DFT results

## Ti3SiCN (space group P-3m1)
r2SCAN meta-GGA results
remark: metallic, and in good metals electrons carry most of the heat
bulk modulus divided by modulus of rigidity: 1.39
speed of sound (longitudinal): 9.26 km s⁻¹
v_t: 5.61 km s⁻¹
v_m: 6.20 km s⁻¹
characteristic Debye temperature Θ: 814 K
glass limit of κ_lat: 2.2 W/m-K

## W-Fe-Co compound WFeCo2 (space group P4/mmm)
r2SCAN meta-GGA results
remark: metallic, and in good metals electrons carry most of the heat
bulk modulus divided by modulus of rigidity: 2.15
speed of sound (longitudinal): 5.77 km s⁻¹
v_t: 3.09 km s⁻¹
v_m: 3.45 km s⁻¹
characteristic Debye temperature Θ: 454 K
glass limit of κ_lat: 1.3 W/m-K

## C4H16Cl2CuN4O8 (space group P-1)
r2SCAN+rVV10 results
bulk modulus divided by modulus of rigidity: 2.12
speed of sound (longitudinal): 3.70 km s⁻¹
v_t: 1.99 km s⁻¹
v_m: 2.22 km s⁻¹
characteristic Debye temperature Θ: 321 K
glass limit of κ_lat: 1.0 W/m-K

## copper indium selenide (CuIn5Se8) (space group F-43m)
r2SCAN+rVV10 results
bulk modulus divided by modulus of rigidity: 3.12
speed of sound (longitudinal): 3.95 km s⁻¹
v_t: 1.87 km s⁻¹
v_m: 2.11 km s⁻¹
characteristic Debye temperature Θ: 214 K
glass limit of κ_lat: 0.50 W/m-K

## Nb-Co-Ga compound Nb6CoGa2 (space group P-62m)
r2SCAN meta-GGA results
remark: metallic, and in good metals electrons carry most of the heat
bulk modulus divided by modulus of rigidity: 2.18
speed of sound (longitudinal): 5.98 km s⁻¹
v_t: 3.19 km s⁻¹
v_m: 3.57 km s⁻¹
characteristic Debye temperature Θ: 416 K
glass limit of κ_lat: 1.1 W/m-K

## Mn-Pd-Sn compound Mn3Pd4Sn (space group I4/mmm)
r2SCAN meta-GGA results
remark: metallic, and in good metals electrons carry most of the heat
bulk modulus divided by modulus of rigidity: 2.56
speed of sound (longitudinal): 4.71 km s⁻¹
v_t: 2.39 km s⁻¹
v_m: 2.68 km s⁻¹
characteristic Debye temperature Θ: 319 K
glass limit of κ_lat: 0.85 W/m-K

## yttrium scandium nitride (Y2ScN3) (space group P-3m1)
r2SCAN meta-GGA results
bulk modulus divided by modulus of rigidity: 1.35
speed of sound (longitudinal): 8.15 km s⁻¹
v_t: 4.98 km s⁻¹
v_m: 5.50 km s⁻¹
characteristic Debye temperature Θ: 687 K
glass limit of κ_lat: 1.8 W/m-K

## TiGaSbO6 (space group P42nm)
r2SCAN meta-GGA results
bulk modulus divided by modulus of rigidity: 1.95
speed of sound (longitudinal): 8.01 km s⁻¹
v_t: 4.42 km s⁻¹
v_m: 4.93 km s⁻¹
characteristic Debye temperature Θ: 667 K
glass limit of κ_lat: 1.9 W/m-K

## sodium nickel oxide (Na2NiO2) (space group Cmc21)
r2SCAN+U results
bulk modulus divided by modulus of rigidity: 2.62
speed of sound (longitudinal): 5.64 km s⁻¹
v_t: 2.84 km s⁻¹
v_m: 3.18 km s⁻¹
characteristic Debye temperature Θ: 419 K
glass limit of κ_lat: 1.2 W/m-K

## lanthanum nickel rhodium phosphide (LaNiRhP2) (space group P4/nmm)
r2SCAN meta-GGA results
remark: metallic, and in good metals electrons carry most of the heat
bulk modulus divided by modulus of rigidity: 2.18
speed of sound (longitudinal): 5.66 km s⁻¹
v_t: 3.02 km s⁻¹
v_m: 3.37 km s⁻¹
characteristic Debye temperature Θ: 395 K
glass limit of κ_lat: 1.0 W/m-K

## Mg-Ni-Pd-Sn compound MgNiPdSn (space group F-43m)
r2SCAN meta-GGA results
remark: metallic, and in good metals electrons carry most of the heat
bulk modulus divided by modulus of rigidity: 2.97
speed of sound (longitudinal): 4.73 km s⁻¹
v_t: 2.28 km s⁻¹
v_m: 2.56 km s⁻¹
characteristic Debye temperature Θ: 306 K
glass limit of κ_lat: 0.83 W/m-K

## palladium antimonide (Pd5Sb) (space group Cmmm)
r2SCAN meta-GGA results
remark: metallic, and in good metals electrons carry most of the heat
bulk modulus divided by modulus of rigidity: 3.98
speed of sound (longitudinal): 4.44 km s⁻¹
v_t: 1.92 km s⁻¹
v_m: 2.17 km s⁻¹
characteristic Debye temperature Θ: 258 K
glass limit of κ_lat: 0.73 W/m-K

## ordered Ga0.5Al0.5N (space group I-42d)
r2SCAN meta-GGA results
bulk modulus divided by modulus of rigidity: 1.67
speed of sound (longitudinal): 8.77 km s⁻¹
v_t: 5.06 km s⁻¹
v_m: 5.62 km s⁻¹
characteristic Debye temperature Θ: 754 K
glass limit of κ_lat: 2.1 W/m-K

## calcium iron oxide (Ca4FeO5) (space group C2/m)
r2SCAN+U results
bulk modulus divided by modulus of rigidity: 1.59
speed of sound (longitudinal): 7.74 km s⁻¹
v_t: 4.53 km s⁻¹
v_m: 5.02 km s⁻¹
characteristic Debye temperature Θ: 635 K
glass limit of κ_lat: 1.7 W/m-K

## Sc-Ir-In compound Sc8IrIn2 (space group Immm)
r2SCAN meta-GGA results
remark: metallic, and in good metals electrons carry most of the heat
bulk modulus divided by modulus of rigidity: 1.80
speed of sound (longitudinal): 4.91 km s⁻¹
v_t: 2.77 km s⁻¹
v_m: 3.08 km s⁻¹
characteristic Debye temperature Θ: 325 K
glass limit of κ_lat: 0.73 W/m-K

## barium copper uranium sulfide (Ba2Cu2US5) (space group C2/m)
r2SCAN meta-GGA results
bulk modulus divided by modulus of rigidity: 1.79
speed of sound (longitudinal): 4.13 km s⁻¹
v_t: 2.34 km s⁻¹
v_m: 2.60 km s⁻¹
characteristic Debye temperature Θ: 270 K
glass limit of κ_lat: 0.60 W/m-K

## gold tin germanide (Au5SnGe) (space group P4/mmm)
r2SCAN meta-GGA results
remark: metallic, and in good metals electrons carry most of the heat
bulk modulus divided by modulus of rigidity: 11.2
speed of sound (longitudinal): 2.87 km s⁻¹
v_t: 0.81 km s⁻¹
v_m: 0.92 km s⁻¹
characteristic Debye temperature Θ: 103 K
glass limit of κ_lat: 0.35 W/m-K

## pentlandite-type PdCo8S8
r2SCAN meta-GGA results
remark: metallic, and in good metals electrons carry most of the heat
bulk modulus divided by modulus of rigidity: 1.70
speed of sound (longitudinal): 5.34 km s⁻¹
v_t: 3.06 km s⁻¹
v_m: 3.40 km s⁻¹
characteristic Debye temperature Θ: 416 K
glass limit of κ_lat: 1.1 W/m-K

## V6GeSb (space group Pm-3)
r2SCAN meta-GGA results
remark: metallic, and in good metals electrons carry most of the heat
bulk modulus divided by modulus of rigidity: 2.43
speed of sound (longitudinal): 6.34 km s⁻¹
v_t: 3.27 km s⁻¹
v_m: 3.66 km s⁻¹
characteristic Debye temperature Θ: 451 K
glass limit of κ_lat: 1.2 W/m-K

## palladium bismuth phosphide (Pd6Bi2P) (space group Fm-3m)
r2SCAN meta-GGA results
remark: metallic, and in good metals electrons carry most of the heat
bulk modulus divided by modulus of rigidity: 7.09
speed of sound (longitudinal): 3.76 km s⁻¹
v_t: 1.29 km s⁻¹
v_m: 1.47 km s⁻¹
characteristic Debye temperature Θ: 168 K
glass limit of κ_lat: 0.52 W/m-K

## Bi2S6O21 (space group P-1)
r2SCAN+rVV10 results
bulk modulus divided by modulus of rigidity: 1.82
speed of sound (longitudinal): 3.93 km s⁻¹
v_t: 2.21 km s⁻¹
v_m: 2.46 km s⁻¹
characteristic Debye temperature Θ: 311 K
glass limit of κ_lat: 0.84 W/m-K

## ScMoAl (space group Imma)
r2SCAN meta-GGA results
remark: metallic, and in good metals electrons carry most of the heat
bulk modulus divided by modulus of rigidity: 1.89
speed of sound (longitudinal): 6.58 km s⁻¹
v_t: 3.67 km s⁻¹
v_m: 4.09 km s⁻¹
characteristic Debye temperature Θ: 464 K
glass limit of κ_lat: 1.1 W/m-K

## Cu4Y3Ge2Si2 (space group Immm)
r2SCAN meta-GGA results
remark: metallic, and in good metals electrons carry most of the heat
bulk modulus divided by modulus of rigidity: 1.40
speed of sound (longitudinal): 5.82 km s⁻¹
v_t: 3.52 km s⁻¹
v_m: 3.89 km s⁻¹
characteristic Debye temperature Θ: 450 K
glass limit of κ_lat: 1.1 W/m-K

## C8H8N2Na2O14U (space group P-1)
r2SCAN+U results
bulk modulus divided by modulus of rigidity: 1.91
speed of sound (longitudinal): 4.04 km s⁻¹
v_t: 2.24 km s⁻¹
v_m: 2.50 km s⁻¹
characteristic Debye temperature Θ: 340 K
glass limit of κ_lat: 0.99 W/m-K